Computed values

shorted MIM structure with nickel-terminated NiAl(001) plates and a (001)-oriented P4mm PbZr0.5Ti0.5O3 insulator, 16 cation planes thick, ending in (Zr,Ti)O2 below and PbO above, ordered alloy, CsCl-type NiAl strained to fit the film, abrupt single-domain model by LDA on r²SCAN+rVV10 geometries (remark: not checked against measurements; carriers spilled into the film in r2SCAN+rVV10, so barriers and fields reflect a pinned band edge, not the interface) → difference between the polarities in the two interfaces' mean electron barrier (polarized up minus down) 0.23 eV
Si2CN4 in Aea2, Ti incorporated on the C sublattice by DD-RSH-CAM (remark: less sure for a partly filled d or f shell; the carriers may be the host's own; a charge may not be stable; this method missed its lab check) → transition level above valence band (+2/+1) 0.81 eV, transition level below conduction band (+2/+1) 6.65 eV, transition level above valence band (0/-2) 5.19 eV, transition level below conduction band (0/-2) 2.26 eV, transition level above valence band (-2/-3) 5.81 eV, transition level below conduction band (-2/-3) 1.65 eV